DFT results

vdW-DF2 gives iPrOH adsorbed on bare NiSi(010), in the setting Pnma, whose b is the shortest axis (coverage 0.89 per nm², intact) (remark: the thin slab distorts; the surface is metastable, as it has a lower form) a shortest O_ads–Si_surf bond distance of 1.96 angstrom. rev-vdW-DF2 predicts that atomic O adsorbed on Mo/Si-terminated tetragonal MoSi2(110) has a smallest bond length between O of the adsorbate and Si of the surface of 1.82 angstrom and a smallest bond length between O of the adsorbate and Mo of the surface of 2.24 angstrom. r2SCAN+rVV10 predicts that EtCOOH adsorbed on bare CoSi2(111), ending in a Si-Co-Si trilayer (coverage 0.91 per nm², intact) (remark: at best metastable, as a reacted form is lower in r2SCAN+rVV10) has a shortest O_ads–Si_surf bond distance of 1.81 angstrom, a maximum adsorption-induced C–O bond length change of -0.069 angstrom, a maximum adsorption-induced O–H bond length change of 0.058 angstrom and a largest change in C-C bond length on adsorption of -0.014 angstrom. r2SCAN+rVV10 predicts that SiPh(OMe)3 adsorbed on dried amorphous SiO2, with strained, exposed Si and 1.4 free OH per nm² (coverage 0.69 per nm², intact) (remark: one small patch, and a learned potential made the glass; the surface is metastable, as it has a lower form; at best metastable, as a reacted form is lower in r2SCAN+rVV10) has a shortest O_ads–Si_surf bond distance of 1.83 angstrom, a shortest donor-H-to-acceptor distance in O-H···O hydrogen bonds from the surface of 1.90 angstrom, a maximum adsorption-induced Si–O bond length change of 0.090 angstrom, a maximum adsorption-induced C–O bond length change of 0.058 angstrom and a maximum adsorption-induced Si–C bond length change of -0.012 angstrom. rev-vdW-DF2 gives SiCl3OC(CH3)(CHC(CH3)(O)) adsorbed on Si-terminated MnP-type RhSi(011) (axes b < a < c) (remark: a lower, chelated state may have been missed) a smallest bond length between O of the adsorbate and Si of the surface of 1.70 angstrom, a smallest bond length between C of the adsorbate and Si of the surface of 1.96 angstrom, a maximum C-C bond length within the adsorbate of 1.52 angstrom, a length of the longest C-O bond within the adsorbed species of 1.46 angstrom, a r(O–Si) within the adsorbate of 1.61 angstrom and a length of the longest Si-Cl bond within the adsorbed species of 2.06 angstrom. rev-vdW-DF2 gives CH3C(O)CC(CH3)O/RuSi(110) (CsCl-type, Ru/Si-terminated) a smallest bond length between O of the adsorbate and Si of the surface of 1.78 angstrom, a smallest bond length between C of the adsorbate and Ru of the surface of 2.14 angstrom, a maximum C-C bond length within the adsorbate of 1.50 angstrom and a r(C–O) within the adsorbate of 1.32 angstrom. rev-vdW-DF2 predicts that SiH3OC(CH3)(CHC(CH3)(O))* on Si-terminated NiSi2(111) (remark: a lower, chelated state may have been missed) has a smallest bond length between O of the adsorbate and Si of the surface of 1.70 angstrom, a smallest bond length between C of the adsorbate and Si of the surface of 1.99 angstrom, a maximum C-C bond length within the adsorbate of 1.53 angstrom, a length of the longest C-O bond within the adsorbed species of 1.45 angstrom, a r(O–Si) within the adsorbate of 1.66 angstrom and a length of the longest Si-H bond within the adsorbed species of 1.50 angstrom.